[HSEsol] CsNbCl6 (C2/c): computed band gap Eg = 3.46 eV
[r²SCAN] Li2BeTiS4 (I-4): computed band gap Eg = 2.44 eV
[r²SCAN] La6N5F3 (R-3m): computed band gap Eg = 0.79 eV
[r2SCAN+rVV10] Ge4As2Te7 (R-3m): computed band gap Eg = 0.14 eV
[PBE0] LiBaF3 (Pm-3m): computed band gap Eg = 9.50 eV [measured: band gap = 9.8 eV]
[HSEsol] Li5InTe4 (I-4): computed band gap Eg = 2.73 eV
[HSE] Rb2SnO3 (Cmcm): computed band gap Eg = 4.01 eV
[HSE] BiCu2I5 (Cm): computed band gap Eg = 1.70 eV
[HSE] HgSiN2 (Pna21): computed band gap Eg = 1.63 eV
[r²SCAN] MgSbO2Cl (P21/c), spin-paired calculation: computed band gap Eg = 3.21 eV
[r²SCAN] Nb3O2 (P4/mmm): computed band gap Eg = 0.00 eV
[DD-r2SCANH with spin-orbit coupling] CdThBr6 (P-31c): computed band gap Eg = 5.91 eV
[r2SCAN+rVV10] CaI2 (P-3m1): computed band gap Eg = 3.90 eV [measured: band gap = 6.0 eV]
[r²SCAN] L12 TiZn3 (Pm-3m), no spin: computed band gap Eg = 0.00 eV
[HSE] K3Cu3Si2O7 (R32): computed band gap Eg = 3.61 eV
[HSE] RbYTe2 (R-3m): computed band gap Eg = 2.08 eV
[HSE] Li2CeN2 (P-3m1): computed band gap Eg = 2.71 eV
[HSE] Sr2Pt3O8 (R-3m): computed band gap Eg = 2.44 eV
[r2SCAN+rVV10] Na2MgGeTe4 (I-42m): computed band gap Eg = 0.48 eV
[r²SCAN] YTl2 (I41/amd): computed band gap Eg = 0.00 eV
[optB86b-vdW] SnF4 (I4/mmm): computed band gap Eg = 3.23 eV
[HSE] TlRhSn2S6 (C2/m): computed band gap Eg = 1.71 eV
[HSE] nevskite (BiSe) (P-3m1): computed band gap Eg = 0.00 eV
[r2SCANh] RbTaO3 (R3m): computed band gap Eg = 3.74 eV
[HSE] Rb2Se (Pnma): computed band gap Eg = 2.74 eV
[HSE] LiLaB2O5 (C2): computed band gap Eg = 6.86 eV
[HSE] NbOBr2 (P-1): computed band gap Eg = 1.73 eV
[HSE] Ca2VN3 (Cmcm): computed band gap Eg = 1.05 eV
[r2SCAN0] ZrF4 (P21/c): computed band gap Eg = 9.18 eV
[r²SCAN] NaAgPO4 (Pccm): computed band gap Eg = 0.62 eV
[HSE] TlYSe2 (R-3m): computed band gap Eg = 1.75 eV
[HSE] LiMgAlF6 (P312): computed band gap Eg = 10.29 eV